Crystal  Space group  Case  Method  Remark  Result
gaseous SiMe2F  -  name: fluorodimethylsilicon  ωB97M-V without VV10//ωB97X-D3(BJ)  -  molecular dipole moment 1.87 D
the gas-phase dissociation IrOF4⁺ → IrOF3⁺ + F  -  -  ωB97M-V//ωB97X-D3(BJ)  not checked against measurements  D(0 K) 2.38 eV
[Ru(SO₄)₂(H₂O)₄]⁻(aq)  -  octahedral, doublet, ligand bound by 2 sulfuryl O; ligand, in any protonation state: sulfate  ωB97M-V/SMD//B3LYP-D4 with no outer waters  -  Wiberg bond order from Ru to the ligand's sulfuryl O 0.50; minimum Ru–water Wiberg bond order 0.34; maximum Ru–OH₂ Wiberg bond index 0.35
the gas-phase ion-pair formation e⁻ + TiCl3(NHMe) → TiCl3⁻ + NHMe⁺ (rearranged) + e⁻  -  -  PBE0-D3(BJ)//ωB97X-D3(BJ)  not checked against measurements  0 K thermochemical threshold energy 7.20 eV
freestanding (1̄01)-oriented monoclinic Hf₀.₅Zr₀.₅O₂ (P21/c) thin film with a thickness of 8 cation layers  -  Hf and Zr in alternate planes, with 3 × (O added as a peroxide) on each face per 35 Å² cell  one-shot HSE06 on r2SCAN+rVV10 orbitals and geometries  this method missed its lab check; the k-mesh can miss a band edge  bulk-referenced ionization potential (average of the two surfaces) 9.20 eV
reaction CHBrI(g) + e⁻ → CHI⁺(g) + Br⁻(g) + e⁻  -  -  PBE0-D3(BJ)//ωB97X-D3(BJ)  not checked against measurements  0 K thermochemical threshold energy 8.54 eV
Br⁻ production by DEA to gas-phase GaBr₃(CO) with GaBr₂(CO) as the neutral fragment  -  -  CCSD(T)//ωB97X-D3(BJ)  not checked against measurements  0 K thermochemical threshold energy 0.38 eV
polar o-HfO₂ co-doped on the cation sublattice with Lu (3.12%) and Nb (3.12%)  -  stress-free, one quasi-random Hf30LuNbO64 cell, uniform polarization reversal with the polar and spacer layers swapping roles  HSE06 on r2SCAN+rVV10 geometries  another path to the same state is lower  calculated band-gap energy (at the transition state) 5.10 eV
AlN  F-43m  slip by 1/6[11-2] on (111), in the glide set  PBEsol on r2SCAN geometries  not checked against measurements  unstable stacking energy, atoms relaxed only perpendicular to the fault plane 2172 mJ/m²; generalized stacking fault energy (GSFE) at the end of the slip path, relaxed only normal to the fault plane -153 mJ/m²
InGaZnO4  P2/m  interstitial O, Ga and Zn ordered in rows, charge 0, on the O site with 1 Ga at 1.94 Å and 3 In at 2.21 to 2.23 Å, atom: O with 1 O at 1.45 Å, 1 Ga at 1.90 Å and 1 In at 2.17 Å, part of the defect  DFT-r2SCAN  -  net Bader charge on O in the ground state -0.71 e
clean Mo(110) surface  -  MoO2Cl2 adsorbed on a full inhibitor layer of bis(dimethylamino)dimethylsilane (bound by SiMe2(NMe2)2 → SiC6H17N2* + ½ H2; 2.0 per nm²), 1.54 nm² cell, gas at 10 Pa  transition-state theory on r2SCAN+rVV10  not checked against measurements; the adsorbed precursor is ionized, so this holds only at about one per cell; with estimated vibrations  log10 θ_eq of the intact molecule at 400 °C, neglecting reactions -2.5
monoclinic hafnia  P2₁/c  W_{Hf}-Hᵢ pair, charge -1, C1 symmetry, local vibrational mode: the highest of 2, mainly a stretch of W-H  DFT-r2SCAN  -  ν_anh(0→1) of the uncoupled mode 2156 cm-1; anharmonic v = 0 → 2 transition wavenumber 4269 cm-1; anharmonic fundamental frequency with H replaced by D 1539 cm-1; anharmonic isotopic frequency ratio ν_H/ν_D 1.401; percentage change in wavenumber from harmonic to anharmonic -2.0 %